Calculated properties

compound; space group; system; observed; method; remark; result
ordered In0.5Al0.5S; I-42d; -; -; HSE; -; mean electron effective mass 0.41 electron masses
InGaAlTe3; Cm; -; -; HSE06+D3; -; "shortest distance from Te to its first shell of neighbours 2.634 Å; longest distance from Te to its first shell of neighbours 2.845 Å"
Ag3Ga; Pm-3m; -; -; WC; -; "density of states within about 0.2 eV of the Fermi level 0.330 states/eV per atom; mean Fermi velocity 10.84 10⁵ m/s"
Ca3CdNb2O9; P-3m1; on the lattice of Ca3FeNb2O9; -; r²SCAN; -; "mean distance to the nearest neighbour 2.046 Å; mean distance from the Cd site to its 6 nearest neighbours 2.083 Å"
C; C2/m; -1% uniaxial strain along [100]; C (diamond, Fd-3m): hole mass 1.1 m_e (single crystal, effective mass from Hall data, natural p-type, Hall measurements); r²SCAN; -; "hole mass (harmonic mean over directions) 0.489 m_e; energy relative to the unstrained cell 2.336 meV/atom; uniaxial stress, positive in tension -11.90 GPa"
Ni2TeSe6; P-31m; -; -; AM05; -; formation energy -0.15 eV per atom
ordered BaAl1.5Ga0.5O4; P3; -; -; revTPSS; -; calculated band gap 4.02 eV
BaLaFeTaO6; I-4; -; -; MS2; -; volume 13.1 Å³ per atom
ordered CdHf0.5Zr0.5N2; P2/m; -; -; PET-MAD-S 1.6 (machine-learned potential); -; formation energy -0.99 eV per atom
ScAgHfSe4; Imma; -; -; SCAN+rVV10; -; mean electron effective mass 0.27 electron masses
chalcopyrite silver aluminum telluride; -; -3% biaxial strain in the (100) plane; -; PET-MAD-S 1.6+D3(BJ) (machine-learned potential); -; "energy relative to the unstrained cell 8.359 meV/atom; mean in-plane stress, positive in tension -1.486 GPa"
MnCu3Te4; P-43m; -; -; GGA-PBEsol; -; lowest optical phonon at the zone centre (negative if imaginary) 55.94 cm⁻¹
CdSnZn2Te4; C2/m; -; -; GGA-PBEsol; -; density of states within about 0.2 eV of the Fermi level 0.170 states/eV per atom
YCu2GeP; I4mm; -; -; GGA-PBEsol; -; formation energy -0.62 eV per atom
Ni2Co3Ru5; Amm2; Amm2 order with 30% unlike pairs; -; r²SCAN; -; calculated band gap 0.00 eV
C4H16Cl4FeN2; P21/c; at 0.5 GPa; -; SevenNet-l3i5+D3(BJ) (machine-learned potential); -; lowest optical phonon at the zone centre (negative if imaginary) 37.64 cm⁻¹
IrRhNi2Al4; R-3m; -; -; GGA-PBEsol; -; formation energy -0.80 eV per atom
monoclinic bismuth oxide; -; +1.5% biaxial strain in the (001) plane; unstrained Bi2O3 (β, tetragonal, P-421c): band gap 2.58 eV; HSE; -; calculated smallest direct gap 3.587 eV
C20H10Br8O4; P-1; -; -; HSE06+D3(BJ); -; calculated band gap 3.06 eV
LuBiAl2O6; P4/mmm; -; -; r²SCAN; -; formation energy -2.79 eV per atom
Ag2CuInS4; I-42m; +0.8% biaxial strain in the (001) plane; -; GGA-PBEsol; doubtful: the average over energy may be far from the value at the Fermi level itself, and can even change the other way; density of states within about 0.2 eV of the Fermi level 0.668 states/eV per atom
AuIn2BiSe2; I-4m2; -; -; GGA-PBEsol; -; formation energy -0.10 eV per atom
CaZn2O3; Immm; at 5 GPa; -; B3LYP; -; calculated band gap 3.48 eV
B3AlP4; Amm2; -; -; GGA-PBEsol; -; bulk modulus 133 GPa